- HgZn5Te6 (space group Cm), -3% biaxial strain in the (100) plane: PBEsol conduction-band effective mass 0.07 m₀
- Zn₂InGa₃O₈ (space group R-3m, no. 166): r2SCAN conduction-band effective mass 0.25 m₀
- demicheleite-(Br) (bismuth sulfide bromide), uniaxial strain ε = +1.2% along [010]: r2SCAN+rVV10 conduction-band effective mass 0.42 m₀
- Cs₂SiF₆ (cesium fluorosilicate) (space group Fm-3m, no. 225), lattice parameters set to Cs₂GeF₆ values: BLYP conduction-band effective mass 0.51 m₀
- ordered Sc₀.₅Ga₀.₅N (space group R-3m, no. 166), uniaxial strain ε = -1.5% along [0001]: PBEsol conduction-band effective mass 0.50 m₀
- Pb4S2SeTe (space group Pm), +1.5% biaxial strain in the (100) plane: r2SCAN+rVV10 conduction-band effective mass 0.35 m₀
- GeSSe, 2D sheet: MS2 conduction-band effective mass 0.27 m₀
- Sn₂SiGeO₈ (space group Cmmm, no. 65): r2SCAN conduction-band effective mass 0.25 m₀
- ZrSiC₂ (space group P3m1, no. 156): optB88-vdW conduction-band effective mass 0.54 m₀
- BaH₂GeO₄ (space group I-42d, no. 122), lattice parameters set to SrH₂GeO₄ values: vdW-DF-cx conduction-band effective mass 0.43 m₀
- InGa5N6 (space group R3), +1.6% biaxial strain in the (11-20) plane, other dimensions held: GLLB-SC conduction-band effective mass 0.13 m₀
- Li₂TiMoO₆ (space group Pmm2, no. 25): r2SCAN (remark: doubtful) conduction-band effective mass 0.74 m₀
- ordered Mg₀.₄Zn₀.₆O (space group Imm2, no. 44), (001) in-plane biaxial strain of -0.75%: r2SCAN+D3(BJ) conduction-band effective mass 0.28 m₀
- Pb₄SnS₄Se (space group R3m, no. 160): PBE (remark: doubtful: the gap is so narrow that the bands may be inverted) conduction-band effective mass 0.13 m₀
- ordered AlP₀.₂As₀.₈ (space group Cm, no. 8): PBEsol (remark: doubtful) conduction-band effective mass 0.31 m₀
- Sr₂HfTiO₆ (space group Amm2, no. 38): LDA conduction-band effective mass 1.80 m₀
- GeSiO4 (space group P2): LDA conduction-band effective mass 0.51 m₀
- InGaAl₂N₄ (space group Cm, no. 8), (001) in-plane biaxial strain of +2%: PBEsol conduction-band effective mass 0.18 m₀
- Mg₃SSe₂ (space group Imm2, no. 44): PBEsol conduction-band effective mass 0.21 m₀
- MoTe2, sheet: PBE+SOC conduction-band effective mass 0.53 m₀
- ordered Ta₀.₅Nb₀.₅N (space group Imm2, no. 44): LDA conduction-band effective mass 0.45 m₀
- MgCd₂SnO₄ (space group Amm2, no. 38), +2% [010] uniaxial strain, lateral dimensions fixed: r2SCAN+D3(BJ) conduction-band effective mass 0.41 m₀
- AlBNAs (space group P-6m2, no. 187): LDA conduction-band effective mass 0.24 m₀
- ZnHgI4 (space group P-4m2): PBE+D3(BJ) conduction-band effective mass 0.23 m₀